Task: estimate the r2SCAN meta-GGA result for Au4Bi2O5 in Pnna.
Answer: shear modulus 20 GPa and Young's modulus 53 GPa

Task: estimate the DFT (PBEsol) result for Cr23C6 in Fm-3m.
Answer: shear modulus 155 GPa and Young's modulus 401 GPa

Task: estimate the r2SCAN meta-GGA result for T2-Al2MgC2 in P-3m1.
Answer: shear modulus 101 GPa and Young's modulus 245 GPa

Task: estimate the r2SCAN meta-GGA result for NaClF4 in I4/mcm.
Answer: shear modulus 19 GPa and Young's modulus 47 GPa

Task: estimate the r2SCAN meta-GGA result for Ba3Sb2O8 in R-3m.
Answer: shear modulus 30 GPa and Young's modulus 79 GPa

Task: estimate the r2SCAN meta-GGA result for Cu3NiLa2 in Pmm2.
Answer: shear modulus 12 GPa and Young's modulus 35 GPa

Q: What does r2SCAN+U give for Magnéli phase trivanadium pentoxide in P2/c?
A: The shear modulus is 94 GPa and the Young's modulus is 245 GPa.

Q: What does r2SCAN meta-GGA give for GaFe5 in C2/m?
A: The shear modulus is 84 GPa and the Young's modulus is 214 GPa.

Task: estimate the r2SCAN meta-GGA result for Y2SeS2 in Pnma.
Answer: shear modulus 39 GPa and Young's modulus 100 GPa

Q: What does r2SCAN meta-GGA give for ZnNa2O2 in P2_1/c?
A: The shear modulus is 33 GPa and the Young's modulus is 84 GPa.

Q: What does r2SCAN meta-GGA give for gamma-lithium iron dioxide in I4_1/amd?
A: The shear modulus is 83 GPa and the Young's modulus is 208 GPa.

Task: estimate the r2SCAN meta-GGA result for hafnium(III) nitride in P6_3/mmc.
Answer: shear modulus 190 GPa and Young's modulus 464 GPa
Measurements on HfN (Fm-3m) find a shear modulus of 141 GPa (isotropic average) and a Young's modulus of 420 GPa (ceramic, 298 K, stoichiometric, porosity unknown).

Q: What does r2SCAN meta-GGA give for TiCoNi2 in Amm2?
A: The shear modulus is 99 GPa and the Young's modulus is 254 GPa.

Q: What does r2SCAN meta-GGA give for VHfO4 in C2/m?
A: The shear modulus is 53 GPa and the Young's modulus is 142 GPa.

Task: estimate the r2SCAN meta-GGA result for Al4FeDy in P2_1/m.
Answer: shear modulus 58 GPa and Young's modulus 144 GPa

Task: estimate the r2SCAN+rVV10 result for Ruddlesden-Popper ZrSr2O4.
Answer: shear modulus 74 GPa and Young's modulus 188 GPa